At the GGA-PBE level, Hf substituting for Ti in TiTaNi4 (space group F-43m) (1 in 4) shows a DOS near E_F (about ±0.4 eV) of 1.234 states/eV per atom, a spin polarisation of the electronic states near the Fermi level of 7.28 % and a maximum local spin moment of 0.266 μB. At the GGA-PBE level, a (1 0 0)-oriented tetragonal WGeSi surface (space group No. 107) (film thickness 8.1 Å) (remark: doubtful: it includes the strain energy of another functional's geometry) shows an E_surf of 2.2 J/m².